Sn2Ge2S3Se in Cm, -2% biaxial strain in the (001) plane
functional: GGA-PBEsol
strain along the (001) plane normal: 1.613 %

tetragonal ZrHfBa$_2$O$_6$ in P4/mmm, No. 123, -1.6% biaxial strain parallel to (001)
functional: r²SCAN
strain along the (001) plane normal: 0.879 %

tetragonal Ge$_5$Si in I$\bar{4}$m2, No. 119, +0.8% biaxial strain parallel to (001)
functional: HSE
strain along the (001) plane normal: -0.422 %

tetragonal AlGa$_2$P$_3$ in I$\bar{4}$m2, No. 119, +1% biaxial strain parallel to (001)
functional: r²SCAN
strain along the (001) plane normal: -0.901 %

tetragonal ZrTi$_4$N$_4$ in I4/m, No. 87, -4.5% biaxial strain parallel to (001)
functional: r²SCAN
strain along the (001) plane normal: 3.989 %

tetragonal RhTa$_5$ in P4/mmm, No. 123, +2% biaxial strain parallel to (001)
functional: r²SCAN
strain along the (001) plane normal: -2.165 %

scheelite lanthanum orthoniobate, +0.8% biaxial strain parallel to (001)
functional: r²SCAN
strain along the (001) plane normal: -0.693 %